DFT results

CGa$_2$Mn$_6$N [Fm-3m] was studied in r2SCAN, where its elastic shear modulus equals 76.9 GPa, its modulus of elasticity equals 191 GPa, its lateral contraction ratio ν equals 0.24, its ρ$_{calc}$ equals 6.64 g/cc, its bulk modulus of elasticity equals 122 GPa and its Ranganathan–Ostoja-Starzewski anisotropy index equals 0.12.
Within r2SCAN+rVV10, triclinic C15H13Cl3EuN3O [P-1, triclinic] is found to have an effective electron mass along a direction 2° from [010] of 31 m_e.
Within r2SCAN+rVV10 shifted to the HSE06 gap, C$_4$H$_{10}$N$_4$Si [P2$_1$] is found to have an absorption threshold for vertical transitions at α = 1 μm⁻¹ of 6.85 eV, a calculated absorption onset energy minus bandgap of 0.01 eV, an absorption threshold for vertical transitions at α = 10 μm⁻¹ of 6.98 eV, a direct-transition absorption coefficient α(589 nm) of 0.00 per μm and an ideal solar cell efficiency for a 0.5 μm thick absorber with direct absorption only of 0.0 %.
Within r2SCAN+U shifted to the HSE06 gap, B$_2$CoLi$_3$O$_6$ [P-1] is found to have a long-wavelength index of refraction of 1.76, an ε$_∞$ of 3.11, a n(589 nm) of 1.83, a long-wavelength birefringence of 0.202, a birefringence value (Δn) at λ = 589 nm of 0.246 and an Abbe number of 13.
Ba3Ir2H12 [P-3m1] was studied in r2SCAN shifted to the HSE06 gap + SOC, where its refractive index for 589 nm light polarised normal to the c axis equals 2.05 and its index of refraction along c at a wavelength of 589 nm equals 2.03.
In$_4$MgNi [I4/mcm] was studied in r2SCAN, where its imaginary dielectric function ε$_2$ (interband only) at 3 eV equals 15 and its imaginary dielectric function ε$_2$ (interband only) at 5 eV equals 3.4.
Within r2SCAN, Ti6WSn [Amm2] is found to have a bulk modulus B$_0$ of 127 GPa.
ordered Sn$_{0.5}$Ge$_{0.5}$ [P6$_3$mc] was studied in r2SCAN, where its colour parameter L* equals 74, its CIELAB red-green coordinate a* equals 0.00, its CIELAB b* equals -6 and its chroma in the CIE L*a*b* colour space equals 6.
Within r2SCAN, AlGaZn [C2/m] is found to have a colour parameter L* of 94, a CIELAB red-green coordinate a* of -1, a CIELAB b* of 0.00 and a chroma in the CIE L*a*b* colour space of 1.
Within r2SCAN+U+rVV10, C$_6$H$_{10}$CoN$_2$O$_8$ [C2/c] is found to have a net spin moment of 0.00 Bohr magnetons per atom.
Within r2SCAN+rVV10, Gd[B(OH)$_4$](SO$_4$)·2H$_2$O [P2$_1$/m] is found to have a J$_s$ of 0.43 T.
Within r2SCAN, RbLiZrS3 [P21/m] is found to have an enthalpy of formation of -1.73 eV/atom.
Within r2SCAN, GaGePt$_4$Sc$_2$ [Amm2] is found to have an elastic shear modulus of 62.1 GPa, a modulus of elasticity of 166 GPa, a lateral contraction ratio ν of 0.33, a ρ$_{calc}$ of 12.7 g/cc, a bulk modulus of elasticity of 164 GPa and a Ranganathan–Ostoja-Starzewski anisotropy index of 1.1.
Within r2SCAN, Ag$_2$Sc$_2$Y [P4/mbm] is found to have a V$_{zz}$(Y) of 7.30 ×10²¹ V/m², a η$_Q$(Y) of 0.00, a V$_{zz}$(Sc) of -1.90 ×10²¹ V/m², a η$_Q$(Sc) of 0.70, an absolute value of eQV_zz/h at the scandium nucleus of 10.1 MHz and a maximum scandium nuclear quadrupole resonance (NQR) frequency of 2.06 MHz.
Within r2SCAN, GaSb$_2$Ti$_8$ [C2/m] is found to have a Ti 3d PDOS per atom integrated over occupied states of 3.0, a mean energy of the filled titanium 3d states measured from the Fermi level of -1.35 eV, a Ga 4s PDOS per atom integrated over occupied states of 1.2, a mean energy of the filled gallium 4s states measured from the Fermi level of -6.96 eV, a Ga 4p PDOS per atom integrated over occupied states of 2.8 and a mean energy of the filled gallium 4p states measured from the Fermi level of -2.52 eV.
Cu$_2$O$_4$RaSr [P4/mmm] was studied in r2SCAN, where its calculated band-gap energy (incl. SOC) equals 0.00 eV.
Y2NiZn3 [Pmm2] was studied in r2SCAN, where its absorption cross section per unit volume of a small sphere in water from 400 to 700 nm equals 31 μm²/μm³ and its absorption cross section per unit volume of a small sphere in water from 700 to 1350 nm equals 4.1 μm²/μm³.
Within r2SCAN+rVV10, TlSe-type InS$_2$Tl is found to have an average net Bader charge per Tl atom of 0.62 e, an average net Bader charge per In atom of 1.32 e and an average net Bader charge per S atom of -0.97 e.
BiILi$_2$O$_6$ [R-3] was studied in r2SCAN, where its Bi 6s PDOS per atom integrated over occupied states equals 1.8, its barycentre of the filled part of the Bi 6s band referenced to the valence band edge E$_v$ equals -7.94 eV, its Bi 6p PDOS per atom integrated over occupied states equals 1.2, its barycentre of the filled part of the Bi 6p band referenced to the valence band edge E$_v$ equals -4.40 eV, its I 5p PDOS per atom integrated over occupied states equals 1.4 and its barycentre of the filled part of the I 5p band referenced to the valence band edge E$_v$ equals -6.41 eV.
Within r2SCAN, Ni$_3$SiZr$_2$ [R-3m] is found to have a mean Bader atomic volume of zirconium of 13.6 Å³, a mean Bader atomic volume of nickel of 13.8 Å³ and a mean Bader atomic volume of silicon of 14.8 Å³.
LaCuSnS3 [Pnma] was studied in r2SCAN, where its enthalpy of formation equals -1.24 eV/atom.
AlKP$_2$S$_6$ [Fdd2] was studied in r2SCAN+rVV10, where its valence-band separation E$_{v1}$ − E$_{v2}$ equals 0.01 eV.
Within r2SCAN, Al$_8$Hf$_3$Ta [R3m] is found to have a colour parameter L* of 81, a CIELAB red-green coordinate a* of -1, a CIELAB b* of 0.00 and a chroma in the CIE L*a*b* colour space of 1.
Within r2SCAN, hillite (Ca$_2$Zn(PO$_4$)$_2$·2H$_2$O) is found to have an O 2p PDOS per atom integrated over occupied states of 5.1 and a barycentre of the filled part of the O 2p band referenced to the valence band edge E$_v$ of -2.93 eV.